First-principles data

formula & space group & theory & formation energy per atom [eV/atom] & experimental value \\
\hline
NpTlRbF6 & #163 & r2SCAN+U & -3.29 & - \\
BaPtSn & C2/m & r²SCAN & -0.90 & - \\
SnCu5Ni6 & #65 & r²SCAN & 0.02 & - \\
Ga3Zn4Th & #123 & r²SCAN & -0.32 & - \\
IrMn3 & #194 & r²SCAN & -0.34 & - \\
Ag4PtMg5 & #123 & r²SCAN & -0.35 & - \\
Ba3SiO8PH & #5 & r²SCAN & -2.97 & - \\
In3Au4 & #139 & r²SCAN & -0.17 & - \\
IrRuLuBa3O9 & #186 & r²SCAN & -2.45 & - \\
SrCrReO6 & P312 & r2SCAN+U & -2.40 & - \\
SnRu2Pu & #225 & r²SCAN & -0.29 & - \\
Sc2NiPt2 & Immm & r²SCAN & -0.96 & - \\
RhTaB3 & #63 & r²SCAN & -0.60 & - \\
Lu3Y13O24 & P1 & r²SCAN & -3.87 & - \\
Pt4ScCa3 & #123 & r²SCAN & -1.03 & - \\
Sr2Ni2Zn & R-3m & r2SCAN+rVV10 & -0.11 & - \\
Ta8Sr20O39 & #1 & r²SCAN & -3.19 & - \\
TiCa7N6 & #72 & r²SCAN & -1.18 & - \\
Sc2MoC2 & C2/c & r²SCAN & -0.57 & - \\
Sr2GeO4 & Ama2 & r²SCAN & -2.69 & - \\
InRuNiZr & #216 & r²SCAN & -0.40 & - \\
RhAlO2 & #194 & r²SCAN & -2.17 & - \\
GaMg4Ba2Ge3 & #115 & r²SCAN & -0.49 & - \\
Ag5AuTe6 & C2/m & r2SCAN+rVV10 & -0.03 & - \\
Pb4Ag3F12 & #204 & r²SCAN & -1.99 & - \\
TiMn3Cu2S8 & #166 & r²SCAN & -0.93 & - \\
KUCl5 & C2/c & r2SCAN+U & -2.14 & KUCl5 (phase not stated): formation enthalpy = -353.3 kcal/mol (298 K) \\
Al20V2Th & #227 & r²SCAN & -0.22 & - \\
Ca4Pd3 & C2/m & r²SCAN & -0.57 & - \\
Pd6MgSi4 & #187 & r²SCAN & -0.61 & - \\
EuGa3B4O12 & #5 & r²SCAN & -2.51 & - \\
In4MgSr5 & #123 & r²SCAN & -0.45 & - \\